DFT results

Calculations on the reaction O-SiHCl2* + N2O → O-SiCl2(OH)* + N2 (oxidant's insertion; following O-H* + SiHCl3 → O-SiHCl2* + HCl; the grafted Si is bonded to one O of the surface) on α-cristobalite SiO₂(101) with a single-silanol density of 4.9 nm⁻² (1.63 nm² cell) with transition-state theory on rev-vdW-DF2//r2SCAN+rVV10 (remark: not checked against measurements) yield a log10 of the first-order rate constant in s⁻¹ for barrier crossing from the adsorbed state at 300 °C of -3.7 and a log10 of the first-order rate constant in s⁻¹ for barrier crossing from the adsorbed state at 400 °C of -1.3.